compound & case & theory & remark & Arrhenius activation energy of molecular desorption at 250 °C [eV] & decadic logarithm of the molecular desorption rate constant in s⁻¹ at 150 °C & decadic logarithm of the molecular desorption rate constant in s⁻¹ at 250 °C \\
\hline
amorphous SiO2 with 4.1 OH per nm² & H2O adsorbed on a full inhibitor layer of 2,2,6,6-tetramethyl-3,5-heptanedione (enol) (bound by Hthd + OH* → C11H19O2* + H2O; 1.4 per nm²), 1.45 nm² cell & transition-state theory on HSE06-D3(BJ)//r²SCAN+rVV10 & r2SCAN+rVV10 missed its lab check on layers' densities and losses; one patch of a glass that a learned potential made; the reference surface relaxed to a lower form; the slab has a lower form & 0.25 & 12.4 & 12.9 \\